First-principles data

According to DD-RSH-CAM, a beryllium dopant on a calcium site in α-CaF2 (remark: this charge state isn't settled) has a d_min(Be–F), q = -2 of 1.52 Å, a Be displacement from the ideal lattice site, charge state -2 of 1.29 Å, a d_min(Be–F), q = -3 of 1.60 Å, a Be displacement from the ideal lattice site, charge state -3 of 1.37 Å, a d_min(Be–F), q = -4 of 1.53 Å and a Be displacement from the ideal lattice site, charge state -4 of 1.38 Å.